[r2SCAN meta-GGA] AgB3O5 (space group Pna21, No. 33): rate of change of the band gap with pressure = 15.5 meV/GPa, calculated V(dE_g/dV) = -1.97 eV, calculated logarithmic volume derivative of the minimum direct bandgap = -3.78 eV, bulk modulus = 127 GPa
[r2SCAN meta-GGA] PtSnO4 (platinum tin oxide) (space group P2/m, No. 10): rate of change of the band gap with pressure = 74.7 meV/GPa, calculated V(dE_g/dV) = -15.4 eV, bulk modulus = 206 GPa